With DD-RSH-CAM, we obtain for an interstitial Mo atom in tetragonal rutile SnO$_2$ (remark: this charge state isn't settled) a r$_{min}$(Mo–O), charge state q = +3 of 2.01 Å and a r$_{min}$(Mo–O), charge state q = +2 of 2.00 Å.
Calculations on an interstitial Mo atom in sinoite (Si$_2$ON$_2$) with r2SCAN yield a r$_{min}$(Mo–O), charge state q = +3 of 2.11 Å, a r$_{min}$(Mo–O), charge state q = +2 of 2.19 Å, a r$_{min}$(Mo–O), charge state q = +1 of 2.31 Å, a r$_{min}$(Mo–N), charge state q = 0 of 2.23 Å, a r$_{min}$(Mo–N), charge state q = -1 of 2.22 Å and a r$_{min}$(Mo–N), charge state q = -2 of 2.20 Å.
With r2SCAN+rVV10, we obtain for an interstitial Mo atom in tetragonal SnO (remark: this charge state isn't settled) a r$_{min}$(Mo–O), charge state q = +1 of 2.05 Å.
Calculations on an interstitial Mo atom in ZrO$_2$ (No. 29) with DD-RSH-CAM (remark: this charge state isn't settled) yield a r$_{min}$(Mo–O), charge state q = +6 of 1.81 Å, a r$_{min}$(Mo–O), charge state q = +5 of 1.83 Å, a r$_{min}$(Mo–O), charge state q = +4 of 1.93 Å, a r$_{min}$(Mo–O), charge state q = +3 of 2.01 Å, a r$_{min}$(Mo–O), charge state q = +1 of 2.06 Å and a r$_{min}$(Mo–O), charge state q = 0 of 2.08 Å.
With DD-RSH-CAM, we obtain for Mo on Mg's site in MgAl2O4 spinel (Fd-3m) a r$_{min}$(Mo–O), charge state q = -2 of 1.99 Å and an off-centre displacement of the Mo atom at charge -2 of 0.49 Å.
Calculations on a Mo substitutional on Nb in B-Nb$_2$O$_5$ with HSE06 yield a r$_{min}$(Mo–O), charge state q = +1 of 1.71 Å, an off-centre displacement of the Mo atom at charge +1 of 0.03 Å, a r$_{min}$(Mo–O), charge state q = 0 of 1.70 Å, an off-centre displacement of the Mo atom at charge 0 of 0.06 Å, a r$_{min}$(Mo–O), charge state q = -1 of 1.82 Å and an off-centre displacement of the Mo atom at charge -1 of 0.12 Å.
With DD-RSH-CAM, we obtain for interstitial Mo in ferroelectric LiTaO3 (R3c) (remark: the guest may have taken a host atom's site) a r$_{min}$(Mo–O), charge state q = +6 of 1.79 Å, a r$_{min}$(Mo–O), charge state q = +5 of 1.79 Å, a r$_{min}$(Mo–O), charge state q = +4 of 1.94 Å, a r$_{min}$(Mo–O), charge state q = +3 of 2.08 Å and a r$_{min}$(Mo–O), charge state q = +2 of 2.11 Å.
Calculations on an interstitial Mo atom in ordered PbZr$_{0.5}$Ti$_{0.5}$O$_3$ (No. 160) with DD-RSH-CAM (remark: this charge state isn't settled) yield a r$_{min}$(Mo–O), charge state q = -1 of 2.14 Å and a r$_{min}$(Mo–O), charge state q = -2 of 2.16 Å.
With DD-RSH-CAM, we obtain for a Mo substitutional on Hf in HfSiO$_4$ (No. 141) a r$_{min}$(Mo–O), charge state q = -1 of 2.09 Å, an off-centre displacement of the Mo atom at charge -1 of 0.33 Å, a r$_{min}$(Mo–O), charge state q = -4 of 2.13 Å and an off-centre displacement of the Mo atom at charge -4 of 0.66 Å.
With r2SCAN, we obtain for Mo on Ge's site in α-quartz GeO2 (P3121) a r$_{min}$(Mo–O), charge state q = +2 of 1.77 Å, an off-centre displacement of the Mo atom at charge +2 of 0.01 Å, a r$_{min}$(Mo–O), charge state q = +1 of 1.83 Å, an off-centre displacement of the Mo atom at charge +1 of 0.01 Å, a r$_{min}$(Mo–O), charge state q = 0 of 1.91 Å and an off-centre displacement of the Mo atom at charge 0 of 0.07 Å.
With r2SCAN, we obtain for an interstitial Mo atom in rutile (TiO$_2$) (remark: the guest may have taken a host atom's site; this charge state isn't settled) a r$_{min}$(Mo–O), charge state q = +5 of 1.79 Å.
Calculations on a Mo substitutional on La in hexagonal La$_2$O$_3$ with DD-RSH-CAM yield a r$_{min}$(Mo–O), charge state q = -3 of 2.09 Å and an off-centre displacement of the Mo atom at charge -3 of 1.09 Å.